Computed values

We ran the study of a defect in HSE06 (with r2SCAN's lattice and size correction) on Nb on Sn's site in Be2Sn2As3P [C2] and found that its HSE06 donor charge transition level below the conduction band minimum is 1.21 eV, its EA − E_VBM of the defect (HSE06) is 0.75 eV and its deepest defect energy level above the VBM or below the CBM, whichever is closer (DFT-HSE06) is 0.63 eV.
When Ag in an interstitial position (Ag_i) in Cu2Ga2Te3S [C2] is calculated with the study of a defect in HSE06 (with r2SCAN+rVV10's lattice and size correction), the HSE06 donor charge transition level below the conduction band minimum is 0.33 eV, the EA − E_VBM of the defect (HSE06) is 1.23 eV and the deepest defect energy level above the VBM or below the CBM, whichever is closer (DFT-HSE06) is 0.33 eV.
When interstitial O in InAsS4 [I-4] is calculated with the study of a defect in HSE06 (with r2SCAN's lattice and size correction), the HSE06 donor charge transition level below the conduction band minimum is 2.23 eV, the EA − E_VBM of the defect (HSE06) is 2.71 eV and the deepest defect energy level above the VBM or below the CBM, whichever is closer (DFT-HSE06) is 0.88 eV.
When a Na-for-Ca substitution (Na_Ca) in CaFe2O4-type CaGa2O4 is calculated with the study of a defect in HSE06 (with r2SCAN's lattice and size correction), the HSE06 donor charge transition level below the conduction band minimum is 3.84 eV, the EA − E_VBM of the defect (HSE06) is 1.25 eV and the deepest defect energy level above the VBM or below the CBM, whichever is closer (DFT-HSE06) is 1.25 eV.
We ran the study of a defect in HSE06 (with r2SCAN+rVV10's lattice and size correction) on interstitial Fe in 2H-MoS2 [P63/mmc] and found that its HSE06 donor charge transition level below the conduction band minimum is 0.18 eV and its deepest defect energy level above the VBM or below the CBM, whichever is closer (DFT-HSE06) is 0.48 eV.
When Cu in an interstitial position (Cu_i) in InAlO3 [P63/mmc] is calculated with a hydrogen-like model (on r2SCAN's band mass) (remark: a hydrogen-like estimate), the HSE06 donor charge transition level below the conduction band minimum is 0.04 eV.
When Ru on In's site in In2S3 [I41/amd] is calculated with the study of a defect in HSE06 (with r2SCAN's lattice and size correction), the HSE06 donor charge transition level below the conduction band minimum is 1.43 eV, the EA − E_VBM of the defect (HSE06) is 1.27 eV and the deepest defect energy level above the VBM or below the CBM, whichever is closer (DFT-HSE06) is 0.60 eV.
When a Bi antisite on the Te site (Bi_Te) in Bi2W3O10(TeO3)2 [C2/c] is calculated with the study of a defect in HSE06 (with r2SCAN's lattice and size correction), the HSE06 donor charge transition level below the conduction band minimum is 3.18 eV, the EA − E_VBM of the defect (HSE06) is 1.15 eV and the deepest defect energy level above the VBM or below the CBM, whichever is closer (DFT-HSE06) is 1.15 eV.
We ran the study of a defect in HSE06 (with r2SCAN's lattice and size correction) on interstitial Mg in Ga3AlP4 [I-42m] and found that its HSE06 donor charge transition level below the conduction band minimum is 0.16 eV and its deepest defect energy level above the VBM or below the CBM, whichever is closer (DFT-HSE06) is 0.16 eV.
We ran the study of a defect in HSE06 (with r2SCAN's lattice and size correction) on a Te-for-Hf substitution (Te_Hf) in o-HfO2 [Pca21] and found that its HSE06 donor charge transition level below the conduction band minimum is 4.03 eV, its EA − E_VBM of the defect (HSE06) is 4.24 eV and its deepest defect energy level above the VBM or below the CBM, whichever is closer (DFT-HSE06) is 2.06 eV.
We ran the study of a defect in HSE06 (with r2SCAN's lattice and size correction) on Ni in an interstitial position (Ni_i) in Al2SbP [I-42d] and found that its HSE06 donor charge transition level below the conduction band minimum is 1.11 eV and its deepest defect energy level above the VBM or below the CBM, whichever is closer (DFT-HSE06) is 0.72 eV.
We ran a hydrogen-like model (on r2SCAN's band mass) on a S-for-N substitution (S_N) in YSc5N6 [C2/m] (remark: a hydrogen-like estimate) and found that its HSE06 donor charge transition level below the conduction band minimum is 0.00 eV and its deepest defect energy level above the VBM or below the CBM, whichever is closer (DFT-HSE06) is 0.00 eV.
We ran the study of a defect in HSE06 (with r2SCAN's lattice and size correction) on an In-for-Ca substitution (In_Ca) in CaTiGeO5 [C2/c] and found that its HSE06 donor charge transition level below the conduction band minimum is 0.74 eV, its EA − E_VBM of the defect (HSE06) is 3.78 eV and its deepest defect energy level above the VBM or below the CBM, whichever is closer (DFT-HSE06) is 0.74 eV.
We ran the study of a defect in HSE06 (with r2SCAN's lattice and size correction) on a Co-for-Mg substitution (Co_Mg) in Mg2InSbN4 [Pmn21] and found that its HSE06 donor charge transition level below the conduction band minimum is 1.35 eV and its deepest defect energy level above the VBM or below the CBM, whichever is closer (DFT-HSE06) is 0.93 eV.
We ran the study of a defect in HSE06 (with r2SCAN's lattice and size correction) on a vanadium-for-Si substitution in 2H-SiC and found that its HSE06 donor charge transition level below the conduction band minimum is 2.19 eV, its EA − E_VBM of the defect (HSE06) is 1.90 eV and its deepest defect energy level above the VBM or below the CBM, whichever is closer (DFT-HSE06) is 1.26 eV.
When a Cl-for-N substitution (Cl_N) in Ca4ZrN4 [P-1] is calculated with the study of a defect in HSE06 (with r2SCAN's lattice and size correction), the HSE06 donor charge transition level below the conduction band minimum is 0.38 eV and the deepest defect energy level above the VBM or below the CBM, whichever is closer (DFT-HSE06) is 0.43 eV.